1. a-Al2O3 (7.2 F/nm²), C atom (bonded to 3 H, and to Al of the surface) of intact adsorbed AlMe3, coverage 0.90 per nm²: PBEsol ΔSCF on r2SCAN+rVV10 geometries (remark: its lab check passed, but had no case like this; one small patch, and a learned potential made the glass; the surface is metastable, as it has a lower form; partly dissociated, with a bond stretched by over 18%; at best metastable, as a reacted form is lower; a bond of the surface opens) carbon 1s ionisation energy referred to the adsorbate-free surface's vacuum level after calibration against a single measured line 290.56 eV
2. hydroxylated monoclinic HfO2(-111), with 2.3 terminal OH and 2.3 bridging OH per nm², C atom (in C7H9Ru; bonded to 3 H and C) of the adsorbed product of the step O-H* + Ru(EtCp)(dmpd) → O-Ru(EtCp)* + Hdmpd (dmpd = 2,4-dimethylpentadienyl), coverage 0.76 per nm²: r2SCAN ΔSCF on r2SCAN+rVV10 geometries (remark: its lab check passed, but had no case like this; the product may have lower forms) carbon 1s ionisation energy referred to the adsorbate-free surface's vacuum level after calibration against a single measured line 289.77 eV
3. bare (100) face of TiN, C atom (bonded to 3 F and C) of intact adsorbed CF3COOH, coverage 0.86 per nm²: PBEsol ΔSCF on r2SCAN+rVV10 geometries (remark: its lab check passed, but had no case like this; at best metastable, as a reacted form is lower) C 1s binding energy (referenced to the Fermi level, calibrated to one measured line) 292.38 eV
4. 1 ML H(fcc)/Ru(0001), C atom (in C4HF6; bonded to 2 F and C) of reacted hexafluorobutadiene (turned into C4HF6 (with H from the slab, on Ru)), coverage 0.99 per nm²: PBEsol ΔSCF on r2SCAN+rVV10 geometries (remark: its lab check passed, but had no case like this; other products may be lower) C 1s binding energy (referenced to the Fermi level, calibrated to one measured line) 288.19 eV
5. SiO2 (amorphous, 4.1 surface OH per nm²), C atom (in a molecule with no bond to the surface; bonded to 3 H and C; 2.9 Å above the adsorbate-free surface's top heavy atom) of intact adsorbed (3-aminopropyl)triethoxysilane, coverage 0.69 per nm²: HSE06 ΔSCF on r2SCAN+rVV10 geometries (remark: its lab check passed, but had no case like this; one small patch, and a learned potential made the glass; the surface is metastable, as it has a lower form) carbon 1s ionisation energy referred to the adsorbate-free surface's vacuum level after calibration against a single measured line 291.21 eV
6. gaseous tris(methylcyclopentadienyl)yttrium (Y(MeCp)3), C atom (bonded to 3 H and C; one of 3 alike), isolated molecule: PBEsol ΔSCF on r2SCAN+rVV10 geometries (remark: its lab check passed, but lacked some of these elements) C 1s core ionization energy (vacuum-level reference, calibrated using one measured peak) 290.56 eV, C 1s binding energy shift relative to C bonded to 4 H in gas-phase CH4 -0.28 eV
7. bare C54-TiSi2(001), C atom (bonded to O and W, and to 2 Si and Ti of the surface; one of 2 alike) of intact adsorbed W(CO)6, coverage 0.64 per nm²: r2SCAN ΔSCF on r2SCAN+rVV10 geometries (remark: its lab check passed, but had no case like this; the thin slab distorts; the surface is metastable, as it has a lower form; at best metastable, as a reacted form is lower) C 1s binding energy (referenced to the Fermi level, calibrated to one measured line) 284.06 eV
8. F-terminated Si(100)-(2×1) (one F per dimer atom), C atom (in CH3; bonded to 3 H, and to Si of the surface) of reacted AlMe3 (split into C2H6AlF (with F from the slab, on F) and CH3 (on Si)), coverage 0.85 per nm²: HSE06 ΔSCF on r2SCAN+rVV10 geometries (remark: its lab check passed, but had no case like this; other products may be lower) carbon 1s ionisation energy referred to the adsorbate-free surface's vacuum level after calibration against a single measured line 290.01 eV
9. bare W(110) surface, C atom (in C4H10Ga; bonded to 3 H and C; C-C 1.52 Å) of reacted GaEt3 (split into C4H10Ga (on W) and C2H5 (on W)), coverage 0.88 per nm²: r2SCAN ΔSCF on r2SCAN+rVV10 geometries (remark: its lab check passed, but had no case like this; other products may be lower) C 1s binding energy (referenced to the Fermi level, calibrated to one measured line) 284.63 eV
10. bare Mo(110) surface, C atom (bonded to 2 H, N and C) of intact adsorbed BuNH2, coverage 0.89 per nm²: PBEsol ΔSCF on r2SCAN+rVV10 geometries (remark: its lab check passed, but had no case like this) C 1s binding energy (referenced to the Fermi level, calibrated to one measured line) 285.99 eV
11. bare Rh(111) surface, C atom (in C5H5Mg; bonded to H, 2 C and Mg; one of 5 alike) of reacted MgCp2 (split into C5H5Mg (on Rh) and C5H5 (on Rh)), coverage 1.01 per nm²: PBEsol ΔSCF on r2SCAN+rVV10 geometries (remark: its lab check passed, but had no case like this; other products may be lower; a charge-transfer final state, so the main line may lie higher) C 1s binding energy (referenced to the Fermi level, calibrated to one measured line) 284.17 eV
12. bare (110) face of RuAl, C atom (bonded to 3 H and Al) of intact adsorbed AlMe2Cl, coverage 1.00 per nm²: r2SCAN ΔSCF on r2SCAN+rVV10 geometries (remark: its lab check passed, but had no case like this; at best metastable, as a reacted form is lower) C 1s binding energy (referenced to the Fermi level, calibrated to one measured line) 283.04 eV
13. bare Co(0001) surface, C atom (in CH3; bonded to 3 H, and to 3 Co of the surface; one of 2 alike) of reacted Pt(MeCp)Me3 (split into C7H10Pt (on Co) and 2 × CH3 (on Co)), coverage 1.19 per nm²: RPBE ΔSCF on r2SCAN+rVV10 geometries (remark: its lab check passed, but had no case like this; other products may be lower) C 1s binding energy (referenced to the Fermi level, calibrated to one measured line) 283.66 eV
14. β-Si3N4(0001) with 6.0 F and 6.0 NH per nm², C atom (in C4H10AlO; bonded to 3 H and C; one of 2 alike) of reacted AlMe2(OiPr) (split into C4H10AlFO (with F from the slab, on F) and CH3 (on Si)), coverage 0.67 per nm²: PBEsol ΔSCF on r2SCAN+rVV10 geometries (remark: its lab check passed, but had no case like this; other products may be lower) carbon 1s ionisation energy referred to the adsorbate-free surface's vacuum level after calibration against a single measured line 289.46 eV
15. gaseous thiophene, C atom (bonded to H and 2 C; one of 2 alike), isolated molecule: HSE06 ΔSCF on r2SCAN+rVV10 geometries C 1s core ionization energy (vacuum-level reference, calibrated using one measured peak) 290.49 eV, C 1s binding energy shift relative to C bonded to 4 H in gas-phase CH4 -0.35 eV
16. gaseous isopropoxodimethylaluminium (AlMe2(OiPr)), C atom (bonded to 3 H and Al; one of 2 alike), isolated molecule: HSE06 ΔSCF on r2SCAN+rVV10 geometries (remark: its lab check passed, but lacked some of these elements) C 1s core ionization energy (vacuum-level reference, calibrated using one measured peak) 289.57 eV, C 1s binding energy shift relative to C bonded to 4 H in gas-phase CH4 -1.27 eV